{"compound": "a-InGaZnO4 (low density, 5.53 g/cc)", "system": "O atom (neighbours Ga at 1.88 Å (which has 4 O), Ga at 1.95 Å (4 O), Zn at 2.06 Å (4 O), Zn at 2.23 Å (5 O)), defect-free, quenched sample 2, 1 eV broadening, energy scale calibrated to ZnO's measured peak", "method": "LAK with a full core hole on r2SCAN geometries", "remark": "not checked against measurements; a learned potential made the glass", "maximum cross-section σ_max of the 1st of 2 O K-edge absorption peaks [Mb]": 1.63, "O K-edge XAS peak cross-section (peak 2 of 2) [Mb]": 0.75}
{"compound": "alpha-quartz SiO2", "space_group": "P3221", "system": "Te on O's site, net spin 2 μB at charge +2 and 1 μB at charge +1, in a metastable form at charge +1", "method": "HSE06", "remark": "such barriers missed their lab check, and real ones can be far lower", "hole capture barrier Eb (classical, CCD, initial charge state q = +1) [eV]": 0.31, "Marcus barrier for hole capture in charge state +1 [eV]": 0.36}